DFT results

[PET-OMat-S (machine-learned potential)] 6H-SiC (space group P63mc), +3% uniaxial strain along [0001], other dimensions held: strain-induced change in total energy = 14.53 meV atom⁻¹, uniaxial stress (+ tensile, − compressive) = 14.47 GPa